Formula, Case, Theory, Remark, Result
bare anatase TiO2(101), "recoil ejection of O from the surface, kick 25° from the outward normal at a random open azimuth to the O atom, which has 2 O-Ti bonds to the surface and is outermost, 1.16 nm² cell at 0 K, one trajectory after a recoil of 9.531 eV", r2SCAN molecular dynamics, -, gain in potential energy (at 6.16 fs) 2.61 eV; gain in potential energy (at 12.83 fs) 5.47 eV; gain in potential energy (at 23.12 fs) 6.92 eV; gain in potential energy (at 34.39 fs) 7.78 eV; gain in potential energy (at 51.13 fs) 8.16 eV
"freestanding (001)-oriented HfO2 thin film 4 cation layers thick, cut from the ferroelectric orthorhombic Pca2_1 phase", "polar along c, 1×2 lateral cell, O²⁻ excess on the positive face and equal deficit on the negative face, each 1 per 52 Å²", one-shot HSE06 on r2SCAN+rVV10 orbitals and geometries, "not checked against measurements; it may have no barrier to the lower form; rough, as the bare film leaves this phase; only metastable", "energy change from the bare film (per pair of charges put on the faces, negative if favorable) 3.307 eV"
the Mo adatom on Si-terminated C11b MoSi2(112), top atoms shifted to the lowest form found in the cut's own cell, RPBE + transition-state theory with r2SCAN vibrations, the same calculation in r2SCAN missed its lab check on pure metals' adatoms; a lower path may exist; may depend on the cell's size; uses lower magnetic states in which it wasn't relaxed; this form of the face wouldn't be stable in equilibrium, log10 of the defect's own diffusion coefficient in cm²/s at 300 °C (along [11-1]) -13.5
monolayer MoSe2, "etch step F2(g) → 2 F (together on 1 Se) (F2 breaking its F-F bond), simulation cell of 1.51 nm²", r2SCAN+rVV10, -, zero-point correction to the reaction energy (from the separated reactants to the product) 0.03 eV
gaseous InMeEt, name: ethyl(methyl)indium, G0W0@ωB97X-D3(BJ)//ωB97X-D3(BJ), not checked against measurements, "binding energy of occupied level 7 (counted from the highest, with levels of like energy grouped) 12.8 eV; binding energy of occupied level 8 (counted from the highest, with levels of like energy grouped) 13.6 eV; binding energy of occupied level 9 (counted from the highest, with levels of like energy grouped) 14.6 eV; binding energy of occupied level 10 (counted from the highest, with levels of like energy grouped) 15.1 eV; binding energy of occupied level 11 (counted from the highest, with levels of like energy grouped) 19.8 eV; binding energy of occupied level 12 (counted from the highest, with levels of like energy grouped) 21.4 eV"
Lu-substituted polar orthorhombic ZrO2 with Lu on 6.25% of cation sites and 1.56% of the O sites vacant to compensate it, "biaxially strained (+2%) (111) film, single Zr30Lu2O63 SQS, coherent polarization reversal by exchange of the polar and nonpolar spacer layers", r2SCAN+rVV10, -, mean travel of the anions relative to the cations 0.470 Å; effective charge of an anion over its travel -1.96 e
amorphous InGaZnO_x (In/Ga/Zn molar ratio 1/4/1), "O atom (bonded to 1 In and 2 Ga; 3.13 Å from the defect) at interstitial H (charge -1; as H on metal; nearest metals Ga at 1.8 Å, In at 1.9 Å, Ga at 2.8 Å, Ga at 3.0 Å and Zn at 3.2 Å)", LAK on r2SCAN geometries, such values missed their lab check; a learned potential made the glass; usually not the lowest form at this charge, quadrupole coupling C_Q of ¹⁷O 5.44 MHz
"H-covered Si0.25Ge0.75(001)-2×1, strained to the lattice of Si (−3.0%)", "reaction H* + H* → H2(g) (recombinative desorption) at neighbouring atoms of two dimers in one row (Si-H and Si-H), 2.36 nm² cell", RPBE//r2SCAN+rVV10, r2SCAN+rVV10 missed its lab check on barriers; its electronic state is in doubt; one random arrangement of the alloy, activation barrier 2.18 eV; reverse barrier (from the adsorbed products) 0.02 eV